First-principles data

Task: estimate the r2SCAN result for AgPd2(PO4)2 (space group Fddd).
Answer: square root of the a-axis mean-square displacement of Ag at 298 K 0.079 Å, Ag rms displacement from equilibrium along b, ⟨u_b²⟩^(1/2), at 298 K 0.088 Å, √⟨u_c²⟩ of Ag at 298 K 0.101 Å, square root of the a-axis mean-square displacement of Pd at 298 K 0.071 Å, Pd rms displacement from equilibrium along b, ⟨u_b²⟩^(1/2), at 298 K 0.083 Å and √⟨u_c²⟩ of Pd at 298 K 0.066 Å

Task: estimate the r2SCAN result for trigonal Bi2In4S9 (space group No. 165) (at 300 K).
Answer: lattice thermal conductivity 1.7 W/(m·K), isotopically pure κ_ph 1.7 W/(m·K), κ_ph with boundary scattering for 100 nm grains 1.2 W/(m·K), lattice thermal diffusivity α_L 1.0 mm²/s, constant-volume heat capacity 1.61 MJ/(m³ K) and heat-capacity-weighted phonon–phonon linewidth in per cent of frequency 4.2